Within PBE+D3, Ag₃Ca₃As₂P in P3, no. 143 (remark: doubtful: it includes the strain energy of another functional's geometry) is found to have an energy relative to the P-62m order of -3.951 meV/atom.